Computed values

Compound & Symmetry & System & Functional & Remark & Result \\
\hline
trigonal Rb$_2$SnF$_6$ (rubidium tin fluoride) & P-3 & sheared by +3.6% between the [0001] and [1-100] axes & PBE & - & mean distance to the nearest neighbour 2.222 Å; shortest distance from Rb to its first shell of neighbours 2.965 Å; longest distance from Rb to its first shell of neighbours 3.274 Å \\
monoclinic InAl$_5$N$_6$ (indium aluminum nitride) & Cm & biaxially strained by +2.4% in the (100) plane, cell otherwise fixed & r2SCAN & - & mean distance to the nearest neighbour 1.930 Å; shortest distance from In to its first shell of neighbours 2.116 Å; longest distance from In to its first shell of neighbours 2.155 Å \\
tetragonal TiVO$_4$ (titanium vanadium oxide) & I-4m2 & sheared by +6.75% between the [110] and [001] axes & PBE & - & mean distance to the nearest neighbour 1.901 Å; shortest distance from Ti to its first shell of neighbours 1.924 Å; longest distance from Ti to its first shell of neighbours 2.024 Å \\
MoWO5 & I4mm & on the lattice of HfWO5 & PBE & - & mean distance to the nearest neighbour 1.928 Å; mean distance from the Mo site to its 5 nearest neighbours 1.955 Å \\
cubic Pb$_2$V$_2$O$_7$ (lead vanadium oxide) & Fd-3m & fixed Pb$_2$Nb$_2$O$_7$ cell & PBE & - & mean distance to the nearest neighbour 2.092 Å; mean distance from the V site to its 6 nearest neighbours 1.999 Å \\
hexagonal TaWSe$_4$ (tantalum tungsten selenide) & P-6m2 & biaxially strained by +1.5% in the (0001) plane, cell otherwise fixed & PBE+D3(BJ) & - & mean distance to the nearest neighbour 2.577 Å; shortest distance from Ta to its first shell of neighbours 2.593 Å; longest distance from Ta to its first shell of neighbours 2.593 Å \\
monoclinic Sc$_4$Y$_3$N$_7$ (scandium yttrium nitride) & C2/m & fixed Sc$_4$In$_3$N$_7$ cell & r2SCAN & - & mean distance to the nearest neighbour 2.227 Å; mean distance from the Y site to its 6 nearest neighbours 2.334 Å \\
tetragonal Ba$_4$PbTi$_5$O$_{15}$ (barium lead titanium oxide) & P4/mmm & uniaxially strained by -1.5% along [110], zero transverse strain & r2SCAN & - & mean distance to the nearest neighbour 2.138 Å; shortest distance from Ti to its first shell of neighbours 1.949 Å; longest distance from Ti to its first shell of neighbours 2.006 Å \\
orthorhombic FeMnCuNi intermetallic & Pmmm & fixed FeMnPdNi cell & PBE & - & mean distance to the nearest neighbour 2.628 Å; mean distance from the Cu site to its 12 nearest neighbours 2.650 Å \\
hexagonal HfP (hafnium phosphide) & P6$_3$/mmc & fixed TiP cell & PBEsol & - & mean distance to the nearest neighbour 2.441 Å; mean distance from the Hf site to its 6 nearest neighbours 2.470 Å \\
GaSbSe2Te & - & sheet & PBEsol & - & mean distance to the nearest neighbour 2.681 Å; height between the outermost atoms 6.875 Å; lattice constant a 3.889 Å; lattice constant b 6.864 Å; mean distance from the Ga site to its 6 nearest neighbours 2.767 Å \\
hexagonal MoVSe$_4$ (molybdenum vanadium selenide) & P-6m2 & fixed MoVS$_4$ cell & rev-vdW-DF2 & - & mean distance to the nearest neighbour 2.468 Å; mean distance from the Se site to its 3 nearest neighbours 2.468 Å \\
ordered Sn$_{0.5}$Ge$_{0.5}$Bi$_2$Se$_4$ & - & two-dimensional structure, +1.2% in-plane biaxial strain & r2SCAN & - & mean distance to the nearest neighbour 2.833 Å; height between the outermost atoms 10.77 Å; shortest distance from Bi to its first shell of neighbours 2.849 Å; longest distance from Bi to its first shell of neighbours 3.102 Å \\
monoclinic Pb$_7$SSe$_3$Te$_3$ & Cm & sheared by +4.5% between the [100] and [010] axes & r2SCAN & doubtful: the cells may differ in a second way, such as a distortion that only some of them made, so their differences needn't come from the stated change & mean distance to the nearest neighbour 2.988 Å; shortest distance from Se to its first shell of neighbours 2.962 Å; longest distance from Se to its first shell of neighbours 3.388 Å \\
tetragonal MnCoNiAl intermetallic & P4mm & sheared by +1.5% between the [110] and [001] axes & PBEsol & - & mean distance to the nearest neighbour 2.444 Å; shortest distance from Mn to its first shell of neighbours 2.431 Å; longest distance from Mn to its first shell of neighbours 2.887 Å \\
carobbiite (FK) & - & uniaxially strained by +2% along [001], zero transverse strain & PBEsol & - & mean distance to the nearest neighbour 2.655 Å; shortest distance from K to its first shell of neighbours 2.655 Å; longest distance from K to its first shell of neighbours 2.708 Å \\
tetragonal MnFePtCo intermetallic & P4mm & biaxially strained by +2.4% in the (100) plane, cell otherwise fixed & PBEsol & doubtful & mean distance to the nearest neighbour 2.519 Å; shortest distance from Co to its first shell of neighbours 2.431 Å; longest distance from Co to its first shell of neighbours 2.815 Å \\
orthorhombic As$_3$LaO$_9$ & C222$_1$ & fixed LaP$_3$O$_9$ cell & PBEsol & - & mean distance to the nearest neighbour 1.728 Å; mean distance from the As site to its 4 nearest neighbours 1.709 Å \\
rhombohedral RhCo intermetallic & R-3m & uniaxially strained by +2% along [1-100], zero transverse strain & PBEsol & - & mean distance to the nearest neighbour 2.571 Å; shortest distance from Co to its first shell of neighbours 2.571 Å; longest distance from Co to its first shell of neighbours 2.643 Å \\
trigonal SSe$_5$Sn$_3$ & P3m1 & fixed Pt$_3$SSe$_5$ cell & PBE+D3(BJ) & - & mean distance to the nearest neighbour 2.619 Å; mean distance from the Sn site to its 6 nearest neighbours 2.625 Å \\
HfMo5CN5 & P3m1 & -4.5% biaxial strain in the (11-20) plane, other dimensions held & r2SCAN & - & mean distance to the nearest neighbour 2.114 Å; shortest distance from C to its first shell of neighbours 2.105 Å; longest distance from C to its first shell of neighbours 2.132 Å \\
tetragonal AuScO$_2$ (gold scandium oxide) & P4/mmm & fixed AuAlO$_2$ cell & r²SCAN+D3(BJ) & - & mean distance to the nearest neighbour 2.004 Å; mean distance from the Sc site to its 4 nearest neighbours 1.794 Å \\
trigonal ordered NbS$_{0.75}$Se$_{1.25}$ & P3m1 & biaxially strained by +3% in the (0001) plane, cell otherwise fixed & PBE+D3(BJ) & - & mean distance to the nearest neighbour 2.553 Å; shortest distance from Nb to its first shell of neighbours 2.487 Å; longest distance from Nb to its first shell of neighbours 2.629 Å \\
rhombohedral ordered Zn$_{0.5}$Cd$_{0.5}$SnO$_3$ & R3 & uniaxially strained by +3.6% along [0001], zero transverse strain & PBE & - & mean distance to the nearest neighbour 2.077 Å; shortest distance from Zn to its first shell of neighbours 2.044 Å; longest distance from Zn to its first shell of neighbours 2.044 Å \\
rhombohedral Cd$_2$GeO$_6$Pb & R3 & fixed Cd$_2$SnGeO$_6$ cell & PBEsol & - & mean distance to the nearest neighbour 1.964 Å; mean distance from the Pb site to its 6 nearest neighbours 2.139 Å \\
Zr3Nb3SnSb & R3 & +1.12% shear strain between [1-100] and [0001] & PBEsol & - & mean distance to the nearest neighbour 2.766 Å; shortest distance from Sn to its first shell of neighbours 2.986 Å; longest distance from Sn to its first shell of neighbours 3.066 Å \\
BiGe$_3$Sb$_5$Te$_{12}$ & - & two-dimensional structure & r2SCAN & - & mean distance to the nearest neighbour 2.979 Å; height between the outermost atoms 10.85 Å; lattice constant a 7.432 Å; mean distance from the Ge site to its 6 nearest neighbours 3.000 Å \\
monoclinic IrCo$_2$ intermetallic & C2/c & biaxially strained by -2.25% in the (001) plane, cell otherwise fixed & PBE & - & mean distance to the nearest neighbour 2.512 Å; shortest distance from Co to its first shell of neighbours 2.511 Å; longest distance from Co to its first shell of neighbours 2.564 Å \\
monoclinic Ni$_3$PtSi$_4$ (nickel platinum silicide) & Pm & sheared by +4.5% between the [100] and [010] axes & PBE & - & mean distance to the nearest neighbour 2.311 Å; shortest distance from Si to its first shell of neighbours 2.260 Å; longest distance from Si to its first shell of neighbours 2.824 Å \\
MnNiP$_2$S$_6$ & - & two-dimensional structure, -1% uniaxial strain along the shortest lattice vector & PBE & - & mean distance to the nearest neighbour 2.141 Å; height between the outermost atoms 3.183 Å; shortest distance from Mn to its first shell of neighbours 2.580 Å; longest distance from Mn to its first shell of neighbours 2.595 Å; transverse strain in the plane 0.292 % \\
orthorhombic TaVO$_4$ (tantalum vanadium oxide) & Cmmm & fixed TaNbO$_4$ cell & PBEsol & - & mean distance to the nearest neighbour 2.004 Å; mean distance from the V site to its 6 nearest neighbours 2.037 Å \\
orthorhombic ordered Sn$_{0.25}$Si$_{0.75}$ & Pmma & fixed GeSi$_3$ cell & r2SCAN & - & mean distance to the nearest neighbour 2.331 Å; mean distance from the Sn site to its 4 nearest neighbours 2.581 Å \\